First-principles data

According to r2SCAN meta-GGA, LaErPAs (R3m) (+1.5% uniaxial strain along [0001]) has a mean carrier speed at the Fermi energy of 0.844 10⁵ m/s and a largest on-site spin moment of 2.793 μ_B.